Computed values

Sr2Pd3O8 [C2/m] by DFT-HSE06 → computed band gap 2.60 eV